r²SCAN run on Zn6S5Se (space group C2) finished: formation energy from the elements = -0.97 eV atom⁻¹
r²SCAN+rVV10 run on BaAgBiTe3 (space group P21/m) finished: formation energy from the elements = -0.84 eV atom⁻¹
r²SCAN+SOC run on YPdSn (space group P-62m) (remark: doubtful: it includes the strain energy of another functional's geometry) finished: formation energy from the elements = -1.00 eV atom⁻¹
HSE run on NbW3 (space group Immm) finished: formation energy from the elements = -0.06 eV atom⁻¹
r²SCAN+D3(BJ) run on Mg2Zr2Zn (space group I4/mmm) finished: formation energy from the elements = -0.12 eV atom⁻¹
PBEsol+D3(BJ) run on Zn8S5Te3 (space group Cm) (remark: doubtful: it includes the strain energy of another functional's geometry) finished: formation energy from the elements = -0.48 eV atom⁻¹
GGA-PBEsol run on MgHgS2 (space group Pmn21) finished: formation energy from the elements = -0.79 eV atom⁻¹
r²SCAN run on TiBi (space group P213) finished: formation energy from the elements = -0.17 eV atom⁻¹
r²SCAN run on Ti6SiC2 (space group P-6) finished: formation energy from the elements = -0.58 eV atom⁻¹
AM05 run on W2Co (space group I4/mcm) (remark: doubtful: it includes the strain energy of another functional's geometry) finished: formation energy from the elements = -0.02 eV atom⁻¹
r²SCAN+D3(BJ) run on HfTaSe2Te2 (space group P2/m), atomically thin sheet, 1-layer finished: formation energy from the elements = -0.83 eV atom⁻¹
GGA-PBEsol run on Sn4Ge3Si3 (space group Imm2) finished: formation energy from the elements = 0.10 eV atom⁻¹